Calculated properties

Crystal  System  Functional  Remark  Mean length of the stretching bonds [Å]
α-cristobalite SiO$_2$(101) with a single-silanol density of 4.9 nm⁻²  band of the symmetric Si-C stretch of CH3 bonded to Si (mixed with the symmetric Si-O stretch of O bonded to two Si; one mode per cell) at the reacting site before the step O-SiMe3* + SiH(NMe2)3 → O-SiH(NMe2)2* + SiMe3(NMe2) (earlier: SiMe3(NMe2) binds at O-H and loses NMe2 as HNMe2), 1.6 nm² supercell  rev-vdW-DF2  -  1.871
bare (0001)-oriented Ru  band of the symmetric Ru-O stretch of O bonded to two Ru (one mode per cell) at the reacting site after the step RuO4 → RuO3* + O*, 1.0 nm² supercell  rev-vdW-DF2  the product may have lower forms  1.879